Computed values

Crystal	Space group	System	Theory	Remark	Result
orthorhombic GaRh2La2 (110) surface	Cmce, no. 64	half a layer of Ga termination above LaRh	r2SCAN	-	displacement of surface gallium atoms away from the middle of the slab -0.25 angstrom
orthorhombic Hf2N (110) surface	Pnnm, no. 58	Hf termination above Hf and 2 N	r2SCAN	-	displacement of surface hafnium atoms away from the middle of the slab -0.16 angstrom
C11H11NO5Zn	P-1	(-111) surface, ending in 3 H over OH3	r2SCAN+rVV10	-	occupied surface-state level above the bulk VBM 0.27 eV; direction-averaged surface stress (tensile positive) 0.3 N/m
zinc-blende InP	F-43m	P on In's site next to Zn on In's site	HSE06	shallow levels aren't counted	highest stable q 1 e; lowest stable charge state -1 e